First-principles data

Formula	Space group	Case	measured	Theory	Remark	Result
ordered Hf0.5Zr0.5Si	Pmc2_1	(0 1 0) facet, d_slab = 15.9 Å	-	PBE	-	work function Φ 3.86 eV
N8SiTi5	I-4	-	-	r²SCAN	-	cell length a 7.013 Å; c-axis lattice parameter 6.915 Å
CuBi2LaSe5	P3m1	Cl substituting for Se (site 5 of 5), 1 in 20	-	HSEsol	-	calculated electronic gap between occupied and empty levels 0.000 eV
ordered In0.25Ga0.75N	Amm2	neutral missing N atom (next to 3 Ga and 1 In), -0.5% equibiaxial strain in (010) ∥ cubic {110}, supercell size: 32 atoms	-	PBE	doubtful	total spin moment ms of the cell 0.336 μ_B; maximum spin magnetic moment on a single atom 0.037 μ_B
Al3Ni2	R-3m	(10-11) facet, d_slab = 9.5 Å	-	PBEsol	-	work function Φ 4.36 eV
LiN2Nb	R-3m	-	-	SCAN	-	average volume per atom 10.4 Å3/atom
CdMoO6Te	P-42_1m	2D slab, 2-layer-thick film	-	LDA	-	CBM depth below vacuum 5.33 eV
S4Se2Sn3	P-3m1	Se-site I, 25% I doping	-	PBE+D3(BJ)	doubtful	total spin moment ms of the cell 0.278 μ_B; maximum spin magnetic moment on a single atom 0.066 μ_B
AuLa2Zn	P4/mmm	-	-	PBE	-	DOS within ~0.2 eV of EF 0.941 states/eV per atom; Fermi velocity averaged over the Fermi surface 3.344 10⁵ m/s; Hill shear modulus 21.15 GPa; Young's modulus E in the Hill approximation 56.15 GPa; elastic tensor component C11 79.12 GPa; elastic tensor component C12 47.72 GPa
CIn2O	P3m1	(11-20) facet, d_slab = 3.7 Å	-	r²SCAN	-	calculated electronic band gap 0.54 eV
rhombohedral SbI3	R-3	-	formation enthalpy -100.4 kJ/mol (hexagonal, 298 K)	PBE+D3(BJ)	-	E_form -0.67 eV atom⁻¹
zinc-blende indium phosphide	F-43m	In-site Cd, 1 of 16 replaced	-	r²SCAN	-	cell length a 5.901 Å; average distance from the dopant site to its 4 nearest neighbors 2.559 Å; volume change per atom -0.165 %
ordered Cd0.5Zn0.25Hg0.25S0.25Se0.75	Pm	-	-	PBEsol	-	cell length a 6.824 Å; lattice parameter b 4.175 Å; c-axis lattice parameter 7.283 Å
C3Hf2Zr	Immm	(0 0 1) facet, d_slab = 9.8 Å	-	PBE	-	DOS within ~0.2 eV of EF 0.341 states/eV per atom
ordered In0.5Al0.5P0.5As0.5	R3m	(11-20) facet, d_slab = 8.2 Å	-	PBE	-	average nearest-neighbor distance 2.451 Å; geometric slab thickness excluding atomic radii 7.168 Å; minimum distance between any two atoms 2.365 Å
AlCuNbRu	Pmmm	neutral missing Cu atom, 32-atom simulation cell	-	PBEsol	-	DOS within ~0.4 eV of EF 0.570 states/eV per atom